First-principles data

Within r2SCAN+rVV10 shifted to the HSE06 gap, C12H10ClF3O3 (P-1) is found to have a direct absorption onset at α = 1 μm⁻¹ of 3.85 eV, a computed onset energy in excess of the band gap Eg of 0.00 eV, a direct absorption onset at α = 10 μm⁻¹ of 3.97 eV, an optical absorption coefficient for vertical transitions at a wavelength of 589 nm of 0.00 per μm and a maximum theoretical PV efficiency for a 0.5-micrometer-thick absorber (direct absorption only) of 0.2 %.
C14H17NO2S3 (P-1) was studied in r2SCAN+rVV10 shifted to the HSE06 gap, where its direct absorption onset at α = 1 μm⁻¹ equals 3.84 eV, its computed onset energy in excess of the band gap Eg equals 0.06 eV, its direct absorption onset at α = 10 μm⁻¹ equals 4.05 eV, its optical absorption coefficient for vertical transitions at a wavelength of 589 nm equals 0.00 per μm and its maximum theoretical PV efficiency for a 0.5-micrometer-thick absorber (direct absorption only) equals 0.1 %.
Within r2SCAN shifted to the HSE06 gap, K2U3O8(IO3)4 (P-1) is found to have a direct absorption onset at α = 1 μm⁻¹ of 4.11 eV, a computed onset energy in excess of the band gap Eg of 0.06 eV, a direct absorption onset at α = 10 μm⁻¹ of 4.68 eV, an optical absorption coefficient for vertical transitions at a wavelength of 589 nm of 0.00 per μm and a maximum theoretical PV efficiency for a 0.5-micrometer-thick absorber (direct absorption only) of 0.0 %.
BI3 (P63/m) was studied in r2SCAN+rVV10 shifted to the HSE06 gap, where its direct absorption onset at α = 1 μm⁻¹ equals 3.74 eV, its computed onset energy in excess of the band gap Eg equals 0.19 eV, its direct absorption onset at α = 10 μm⁻¹ equals 3.86 eV, its optical absorption coefficient for vertical transitions at a wavelength of 589 nm equals 0.00 per μm and its maximum theoretical PV efficiency for a 0.5-micrometer-thick absorber (direct absorption only) equals 0.4 %.
Sr2LaBiO6 (C2/m) was studied in r2SCAN shifted to the HSE06 gap, where its direct absorption onset at α = 1 μm⁻¹ equals 4.00 eV, its computed onset energy in excess of the band gap Eg equals 0.60 eV, its direct absorption onset at α = 10 μm⁻¹ equals 4.31 eV, its optical absorption coefficient for vertical transitions at a wavelength of 589 nm equals 0.00 per μm and its maximum theoretical PV efficiency for a 0.5-micrometer-thick absorber (direct absorption only) equals 0.0 %.
CsSrNbO4 (P21/m) was studied in r2SCAN shifted to the HSE06 gap, where its direct absorption onset at α = 1 μm⁻¹ equals 6.04 eV, its computed onset energy in excess of the band gap Eg equals 0.37 eV, its direct absorption onset at α = 10 μm⁻¹ equals 6.58 eV, its optical absorption coefficient for vertical transitions at a wavelength of 589 nm equals 0.00 per μm and its maximum theoretical PV efficiency for a 0.5-micrometer-thick absorber (direct absorption only) equals 0.0 %.
PbHCl3 (P-1) was studied in r2SCAN+rVV10 shifted to the HSE06 gap, where its direct absorption onset at α = 1 μm⁻¹ equals 4.93 eV, its computed onset energy in excess of the band gap Eg equals 0.22 eV, its direct absorption onset at α = 10 μm⁻¹ equals 5.14 eV, its optical absorption coefficient for vertical transitions at a wavelength of 589 nm equals 0.00 per μm and its maximum theoretical PV efficiency for a 0.5-micrometer-thick absorber (direct absorption only) equals 0.0 %.
Within r2SCAN shifted to the HSE06 gap, Na2Ba6Si4O15 (P21/c) is found to have a direct absorption onset at α = 1 μm⁻¹ of 6.45 eV, a computed onset energy in excess of the band gap Eg of 0.53 eV, a direct absorption onset at α = 10 μm⁻¹ of 7.18 eV, an optical absorption coefficient for vertical transitions at a wavelength of 589 nm of 0.00 per μm and a maximum theoretical PV efficiency for a 0.5-micrometer-thick absorber (direct absorption only) of 0.0 %.
Within r2SCAN shifted to the HSE06 gap, RbUO2(NO3)3 (R-3c) is found to have a direct absorption onset at α = 1 μm⁻¹ of 4.93 eV, a computed onset energy in excess of the band gap Eg of 0.00 eV, a direct absorption onset at α = 10 μm⁻¹ of 5.50 eV, an optical absorption coefficient for vertical transitions at a wavelength of 589 nm of 0.00 per μm and a maximum theoretical PV efficiency for a 0.5-micrometer-thick absorber (direct absorption only) of 0.0 %.
TaNbO5 (P21/c) was studied in r2SCAN shifted to the HSE06 gap, where its direct absorption onset at α = 1 μm⁻¹ equals 4.24 eV, its computed onset energy in excess of the band gap Eg equals 0.14 eV, its direct absorption onset at α = 10 μm⁻¹ equals 4.74 eV, its optical absorption coefficient for vertical transitions at a wavelength of 589 nm equals 0.00 per μm and its maximum theoretical PV efficiency for a 0.5-micrometer-thick absorber (direct absorption only) equals 0.0 %.
Ca4Mg3H14 (P-62m) was studied in r2SCAN shifted to the HSE06 gap, where its direct absorption onset at α = 1 μm⁻¹ equals 4.47 eV, its computed onset energy in excess of the band gap Eg equals 0.26 eV, its direct absorption onset at α = 10 μm⁻¹ equals 4.76 eV, its optical absorption coefficient for vertical transitions at a wavelength of 589 nm equals 0.00 per μm and its maximum theoretical PV efficiency for a 0.5-micrometer-thick absorber (direct absorption only) equals 0.0 %.
Within r2SCAN+rVV10 shifted to the HSE06 gap, ZrOSCl6 (P21/c) is found to have a direct absorption onset at α = 1 μm⁻¹ of 4.57 eV, a computed onset energy in excess of the band gap Eg of 0.12 eV, a direct absorption onset at α = 10 μm⁻¹ of 4.86 eV, an optical absorption coefficient for vertical transitions at a wavelength of 589 nm of 0.00 per μm and a maximum theoretical PV efficiency for a 0.5-micrometer-thick absorber (direct absorption only) of 0.0 %.